First-principles data

* amorphous HfO2 with 6.7 OH per nm², (cyclopentadienyl)tris(dimethylamido)hafnium adsorbed on a full inhibitor layer of trimethoxy(phenyl)silane (bound by SiPh(OMe)3 + H* → SiC8H11O2* + CH4O; 2.5 per nm²), less one molecule per cell,, 1.19 nm² cell: transition-state theory on HSE06-D3(BJ)//r2SCAN+rVV10 (remark: not checked against measurements; one patch of a glass that a learned potential made; the reference layer relaxed to a lower form; with estimated vibrations) Arrhenius activation energy of molecular desorption at 250 °C 1.04 eV, 150 °C rate constant for desorption as the intact molecule, as log10(k/s⁻¹) 6.7, 250 °C rate constant for desorption as the intact molecule, as log10(k/s⁻¹) 9.1, 350 °C rate constant for desorption as the intact molecule, as log10(k/s⁻¹) 10.7